Formula, Space group, Case, Theory, Remark, Result, observed
Li2TaNbO6, R3, -, LDA, -, hole effective mass (harmonic mean over directions) 2.133 m₀, -
KAuBr2, P-3m1, -, PBE, -, calculated band gap 0.9 eV, -
Ag3I2Br, P-6m2, -, PBE, -, hole effective mass (harmonic mean over directions) 0.694 m₀, -
Ag2Tl2AsCl, Pmn2_1, +1% uniaxial strain along [001], PBE, -, calculated band gap 0.0 eV, -
PdPtSbP, P3m1, -, PET-OMAD-S (machine-learned potential), -, lowest zone-centre optic mode frequency (negative when imaginary) 54.70 cm-1, -
Cu2CdSnTe4, I-42m, +1.2% biaxial strain in the (001) plane, PBEsol, -, strain perpendicular to the (001) plane -1.557 %, -
PbSnNb2O6, P4/mmm, -, LAK, doubtful: it includes the strain energy of another functional's geometry, formation energy -2.1 eV per atom, -
GaAlO3, Cm, -, PET-OMat-S+D3(BJ) (machine-learned potential), -, average volume per atom 10 Å3/atom, -
TaWN2, Cm, +0.8% biaxial strain in the (001) plane, r²SCAN, -, average volume per atom 12 Å3/atom, -
β-beryllium oxide, -, "+2% biaxial strain in the (001) plane, other dimensions held", GW (G0W0 from PBE), -, calculated lowest direct band-gap energy E_dir 9.595 eV, unstrained BeO (P63mc): band gap 10.6 eV
ordered Ta0.25Nb0.75N, Pmm2, -, PBEsol, -, average volume per atom 10 Å3/atom, -
ordered Mg0.2Zn0.8O, R3m, "+4.5% biaxial strain in the (0001) plane, other dimensions held", PBE, -, hole effective mass (harmonic mean over directions) 0.490 m₀; ΔE vs. the undeformed cell 41.72 meV per atom; direction-averaged in-plane stress σip (positive for tension) 11.14 GPa, -
face-centered cubic copper, -, -, LDA, -, density ρ 9.701 g/cc; mean nearest-neighbor separation 2.487 Å; lattice parameter a 3.517 Å; average Cu-site bond length (12 nearest neighbors) 2.487 Å, "density 8.93 g/cm³ (wire), a = 3.615 Å (polycrystal, electropolished, commercial-purity copper M1, X-ray diffraction)"
TiTaNb2Co4, Amm2, +1.6% uniaxial strain along [001], PBEsol, -, average volume per atom 13 Å3/atom, -
Bi2Ga2Al2S9, Pbam, -, PBE, -, calculated lowest direct band-gap energy E_dir 1.279 eV, -
WNb3S7Se, P3m1, at 1.5 GPa, GFN1-xTB (tight binding), -, DOS within ~0.4 eV of EF 0.765 states/eV per atom, -